GW (G0W0 from r2SCAN) run on α-Hg₃S₂Cl₂ (I2₁3, #199), start: r²SCAN finished: theoretical Eg = 3.59 eV; vs experiment: band gap 2.56 eV (indirect)
HSE06 run on Hf₂InCsO₆ (P1̄, #2) finished: theoretical Eg = 5.37 eV
HSE06 run on Nb₂Cs₂B₂O₉ (Cm, #8) finished: theoretical Eg = 4.53 eV
DD-r2SCANH with spin-orbit coupling run on tetragonal zircon BiVO4 (I41/amd) finished: theoretical Eg = 3.95 eV
HSE06 run on HfZnCu₂Te₄ (P4̄2m, #111) finished: theoretical Eg = 2.09 eV
HSE06 run on half-Heusler PbPdZr finished: theoretical Eg = 0.53 eV
PBE run on SrSi2-type barium disilicide finished: theoretical Eg = 0.00 eV; vs experiment: BaSi2 (orthorhombic): band gap 1.3 eV (polycrystal, resistivity vs temperature)
LDA run on Cu₂DySi₂ (I4/mmm, #139) (remark: 4f levels left out) finished: theoretical Eg = 0.00 eV
LDA run on SnPt₂Nd (P6₃/mmc, #194) (remark: 4f levels left out) finished: theoretical Eg = 0.00 eV
r2SCAN+rVV10 run on NiAs-type scandium monotelluride finished: theoretical Eg = 0.00 eV
HSE06 run on beta-cesium tin bromide finished: theoretical Eg = 0.92 eV
HSE06 run on K2CuP (Cmcm) finished: theoretical Eg = 1.88 eV
r2SCAN run on InScRb₂O₄ (P3̄m1, #164) finished: theoretical Eg = 3.31 eV
r2SCAN run on KAg3SnS4 (I222) finished: theoretical Eg = 0.34 eV
HSE06 run on Hg2Br2ClF (Cm) finished: theoretical Eg = 3.05 eV
r2SCAN+U run on CrHg₂O₅ (P2₁/c, #14) finished: theoretical Eg = 2.08 eV
HSE06 run on Sr₃BO₃As (P6₃/mmc, #194) finished: theoretical Eg = 2.78 eV
HSE06 run on α-cadmium orthotellurate finished: theoretical Eg = 2.38 eV
HSE06 run on calcium nitride fluoride (Ca₂NF) (I4₁/amd, #141) finished: theoretical Eg = 2.85 eV
PBE run on Mo₃NbSr₂P₄ (P4₂/mcm, #132) finished: theoretical Eg = 0.00 eV
HSE06+D3 run on ScZnON (P3m1, #156), nonmagnetic calculation finished: theoretical Eg = 3.17 eV
r2SCAN run on GaZrPd₂ (Fm3̄m, #225) finished: theoretical Eg = 0.00 eV
r2SCAN+rVV10 run on CuAgO₂ (C2/m, #12) finished: theoretical Eg = 0.00 eV
r2SCAN run on Co₂BiCsO₆ (R3̄, #148) finished: theoretical Eg = 1.68 eV